First-principles data

formula & space group & method & bulk modulus [GPa] \\
\hline
rhombohedral CaCoTi(AsO$_{4}$)$_{3}$ & R3c & r2SCAN+U & 118 \\
orthorhombic Y$_{2}$Ge$_{5}$ & Pmmn & DFT-r2SCAN & 80 \\
rhombohedral Cr$_{2}$Sb$_{2}$O$_{11}$ & R-3m & r2SCAN+U & 39 \\
triclinic Cr$_{6}$O$_{11}$ & P-1 & DFT-r2SCAN & 231 \\